compound  functional  E_TS − E_IS, with the adsorbed reactant as initial state [eV]
surface reaction cyclo[C(CC)CCHCHCH]* → CCHCHCHCCC* over the Al/Ru-terminated (110) plane of RuAl  RPBE//rev-vdW-DF2  1.08